Calculated properties

Compound  Symmetry  Case  Functional  Result
NaSbO3  Ima2  NSP calculation  r2SCAN meta-GGA  formation enthalpy -1.4 eV/atom
PdPtZn2  P4/mmm  -  the RPA on a reaction (on r²SCAN's orbitals)  RPA reaction energy for release of solid Zn 1.11 eV per Zn atom